r²SCAN run on Ba₂TiSnO₆ (barium titanium tin oxide) (space group Pmm2, no. 25), point defect P_{O} (site 1 of 5), 1/24 substitution finished: substitutional energy = 7.56 eV
GAM run on AgS2 (space group Cc), As substituting for S (site 4 of 4), 1 in 24 (remark: doubtful: it includes the strain energy of another functional's geometry) finished: substitutional energy = 1.30 eV
PET-OMat-S (machine-learned potential) run on Ru₂CoCu₄Al intermetallic (space group R3m, no. 160), point defect Pb_{Al}, 1/4 substitution finished: substitutional energy = 2.46 eV
MS-B86bl run on Zr₆PdBi₂ intermetallic (space group P31m, no. 157), point defect Pb_{Bi}, 1/6 substitution (remark: doubtful: it includes the strain energy of another functional's geometry) finished: substitutional energy = 0.38 eV
PET-OMat-S+D3(BJ) (machine-learned potential) run on delafossite AgInO2 (space group R-3m), Rh substituting for In, 1 in 7 finished: substitutional energy = 2.26 eV
HSE06 run on CdZn₃Se₄ (cadmium zinc selenide) (space group P4̄m2, no. 115), point defect P_{Se} (next to 4 Zn), 1/16 substitution finished: substitutional energy = 2.56 eV
PET-OMAD-S (machine-learned potential) run on Zr₂Ti₂VC₅ (zirconium titanium vanadium carbide) (space group R3̄m, no. 166), point defect B_{C} (next to 3 Ti and 3 Zr), 1/20 substitution finished: substitutional energy = 1.22 eV
r²SCAN run on VCo₂NiSi₅ (vanadium cobalt nickel silicide) (space group P3m1, no. 156), point defect As_{Si} (site 1 of 5), 1/20 substitution finished: substitutional energy = 0.83 eV
PBEsol run on CuCaBN (space group P4/nmm, no. 129), point defect Pb_{Ca}, 1/8 substitution finished: substitutional energy = 4.42 eV
optB88-vdW run on cubic yttrium sesquioxide (space group Ia3̄, no. 206), point defect In_{Y} (site 1 of 2), 1/16 substitution (remark: doubtful: it includes the strain energy of another functional's geometry) finished: substitutional energy = 5.80 eV
HSE06 run on tantalum disilicide (space group P3₁12, no. 151), point defect Al_{Ta}, 1/9 substitution (remark: doubtful: it includes the strain energy of another functional's geometry) finished: substitutional energy = 3.43 eV
r²SCAN run on two-layer pseudowollastonite (monocalcium silicate), point defect Sb_{Si} (site 1 of 2), 1/6 substitution finished: substitutional energy = 6.78 eV
LDA run on V3Mo5N8 (space group P-3m1), B substituting for N (next to 3 Mo and 3 V), 1 in 16 (remark: doubtful: it includes the strain energy of another functional's geometry) finished: substitutional energy = 2.14 eV
LDA run on zinc aluminate spinel (space group Fd3̄m, no. 227), point defect Rh_{Al}, 1/8 substitution (remark: doubtful: it includes the strain energy of another functional's geometry) finished: substitutional energy = 6.23 eV
r²SCAN run on NbTaCN (space group P3m1, no. 156), point defect Sb_{Ta} (next to 6 C), 1/12 substitution finished: substitutional energy = 7.47 eV
rev-vdW-DF2 run on Sc3P (space group Pnma), Hf substituting for Sc (3-fold site), 1 in 24 (remark: doubtful: it includes the strain energy of another functional's geometry) finished: substitutional energy = 0.11 eV
PBEsol run on SrRuSi₃ (strontium ruthenium silicide) (space group I4mm, no. 107), point defect As_{Si} (4-fold site), 1/27 substitution finished: substitutional energy = -0.13 eV
LDA run on MnRu₂As (manganese ruthenium arsenide) (space group Fm3̄m, no. 225), point defect Au_{Ru}, 1/16 substitution (remark: doubtful: it includes the strain energy of another functional's geometry) finished: substitutional energy = 1.92 eV
HSE06 run on ZnCu₂GeTe₄ (space group I4̄2m, no. 121), point defect As_{Zn}, 1/4 substitution (remark: doubtful: it includes the strain energy of another functional's geometry) finished: substitutional energy = 2.49 eV
vdW-DF run on TiPd2 (space group I4/mmm), Sb substituting for Pd, 1 in 18 (remark: doubtful: it includes the strain energy of another functional's geometry) finished: substitutional energy = 0.38 eV
r²SCAN+D3(BJ) run on VRbP₂S₇ (space group C2, no. 5), point defect Br_{S} (site 2 of 4), 1/28 substitution (remark: doubtful: it includes the strain energy of another functional's geometry) finished: substitutional energy = 0.51 eV
PBEsol run on SrAg4Zn (space group P-6m2), Cu substituting for Ag (8-fold site), 1 in 24 finished: substitutional energy = 0.26 eV
LDA run on CdZn₃O₄ (cadmium zinc oxide) (space group Pmn2₁, no. 31), point defect Ag_{Cd}, 1/4 substitution (remark: doubtful: it includes the strain energy of another functional's geometry) finished: substitutional energy = 3.01 eV
r²SCAN run on PdCrO4 (space group I41md), V substituting for Cr, 1 in 4 (remark: doubtful) finished: substitutional energy = -1.68 eV